Calculated properties

formula	case	functional	remark	In 1s XPS binding energy shift (initial-state approximation) referenced to the mean of all In sites in the defect-free film [eV]	change in the atom's initial-state In 1s binding energy on introducing the defect [eV]
a-InGaZnO$_4$ (cooling rate 270 K/ps)	In atom (bonded to 6 O; 3.59 Å from the defect) at interstitial H (charge -1; as H on metal; nearest metals Ga at 1.6 Å, Ga at 2.3 Å, In at 2.5 Å, Ga at 3.0 Å and Ga at 3.2 Å)	r²SCAN	not checked against measurements; a learned potential made the glass; usually not the lowest form at this charge; without the cell's charged background, about 0.2 eV higher per unit of positive charge; with the core hole its sign may differ	-0.07	0.05
amorphous indium-zinc oxide (2:1 In:Zn)	In atom (bonded to 5 O and 1 H; to 5 O without the defect; 1.99 Å from the defect) at an O vacancy holding one H (charge -1; as H on metal; the missing O was bonded to 3 In and 1 Zn; nearest metals In at 1.8 Å, In at 2.0 Å, Zn at 2.1 Å, In at 3.2 Å and In at 3.4 Å)	r²SCAN	not checked against measurements; a learned potential made the glass; it may ionize in a larger cell; metals trap two of the electrons, and in HSE06 such forms are almost never as stable as charge +1; includes a lasting rearrangement of the glass; without the cell's charged background, about 0.2 eV higher per unit of positive charge; with the core hole its sign may differ	0.01	0.09
amorphous mixed oxide of indium, gallium and zinc in the atomic proportions 2:1:2	In atom (bonded to 5 O; 3.65 Å from the defect) at an O vacancy holding one H (charge -1; as H on metal; the missing O was bonded to 1 In, 1 Ga and 2 Zn; nearest metals Ga at 1.5 Å, In at 1.9 Å, Zn at 2.2 Å, In at 3.0 Å and In at 3.6 Å)	r²SCAN	not checked against measurements; a learned potential made the glass; metals trap two of the electrons, and in HSE06 such forms are almost never as stable as charge +1; without the cell's charged background, about 0.2 eV higher per unit of positive charge; with the core hole its sign may differ	0.27	0.07
amorphous mixed oxide of indium, gallium and zinc in the atomic proportions 10:1:1	In atom (bonded to 5 O; to 6 O without the defect; 2.36 Å from the defect) at an O vacancy (charge +2; the missing O was bonded to 3 In and 1 Zn; nearest metals Zn at 2.3 Å, In at 2.3 Å, In at 2.4 Å, In at 2.7 Å and Zn at 3.1 Å)	r²SCAN	not checked against measurements; a learned potential made the glass; without the cell's charged background, about 0.2 eV higher per unit of positive charge; with the core hole its sign may differ	0.87	0.69
amorphous mixed oxide of indium, gallium and zinc in the atomic proportions 2:1:1	In atom (bonded to 5 O; 3.97 Å from the defect) at an O vacancy (charge 0; the missing O was bonded to 1 In, 1 Ga and 1 Zn; nearest metals Ga at 1.5 Å, In at 1.7 Å, Zn at 2.0 Å, Ga at 3.1 Å and Zn at 3.5 Å)	r²SCAN	not checked against measurements; a learned potential made the glass; with the core hole its sign may differ	-0.17	0.04
amorphous mixed oxide of indium, gallium and zinc in the atomic proportions 4:1:1	In atom (bonded to 6 O; 2.56 Å from the defect) at interstitial H (charge +1; as a hydroxyl; nearest metals In at 2.3 Å, In at 2.6 Å, Zn at 2.6 Å, In at 2.6 Å and In at 2.8 Å)	r²SCAN	not checked against measurements; a learned potential made the glass; without the cell's charged background, about 0.2 eV higher per unit of positive charge; with the core hole its sign may differ	-0.14	0.26
amorphous In2O3	In atom (bonded to 6 O; 2.94 Å from the defect) at interstitial H (charge +1; as a hydroxyl; nearest metals In at 2.9 Å, In at 2.9 Å, In at 2.9 Å, In at 3.1 Å and In at 3.1 Å)	r²SCAN	not checked against measurements; a learned potential made the glass; without the cell's charged background, about 0.2 eV higher per unit of positive charge; with the core hole its sign may differ	0.09	0.17
amorphous In-Zn oxide (In:Zn = 5:1)	In atom (bonded to 5 O and 1 H; to 5 O without the defect; 2.10 Å from the defect) at interstitial H (charge -1; as H on metal; nearest metals In at 1.9 Å, In at 1.9 Å, In at 2.1 Å, In at 3.0 Å and In at 3.2 Å)	r²SCAN	not checked against measurements; a learned potential made the glass; usually not the lowest form at this charge; without the cell's charged background, about 0.2 eV higher per unit of positive charge; with the core hole its sign may differ	0.23	0.21